Computed values

| Formula | Space group | Functional | Result |
|---|---|---|---|
| rhombohedral HfZnPN | #166 | r2SCAN | energy spacing of the two uppermost valence bands 0.00 eV |
| rhombohedral hafnium tin carbide (Hf2SnC) | #160 | r2SCAN | L* value 73; CIE a* 3; CIELAB b* -4; chroma in the CIE L*a*b* colour space 5 |